Calculated properties

[PBE] (11-20) rhombohedral ordered Ge0.5Sn0.5C surface (space group R3m), 6.8 Å thick: surface energy per unit area = 0.56 J/m²